Ti in Cmcm was studied in r2SCAN meta-GGA, where its states at the Fermi level equals 0.99 per eV per atom.